Within r2SCAN, CsNa4Au3F12 (Im-3) is found to have an unsigned on-site spin magnetic moment (Au, w/ SOC) of 0.37 μB and a total spin magnetic moment with spin-orbit coupling of 1.95 μB per formula unit.